{"formula": "amorphous InGaZnO4", "case": "Zn atom (bonded to 4 O; 3.87 Å from the defect) at an O vacancy holding one H (charge -1; as H on metal; the missing O was bonded to 1 In and 2 Ga; nearest metals Ga at 1.5 Å, Zn at 1.6 Å, Zn at 2.3 Å, Ga at 2.5 Å and Ga at 3.0 Å)", "xc": "HSE06 on r2SCAN geometries", "remark": "such values missed their lab check; a learned potential made the glass; metals trap two of the electrons, and in HSE06 such forms are almost never as stable as charge +1; the sign means little, as η is near 1", "zinc-67 quadrupolar coupling C_Q [MHz]": 20.1}